Simulation summary

Crystal  Functional  Relative energy E_rel (reference: Fd-3m structure) [meV/atom]
β-quartz SiO₂  non-SCC DFTB (tight binding)  -25.27
rutile SnO₂  RPA@r²SCAN  -272.9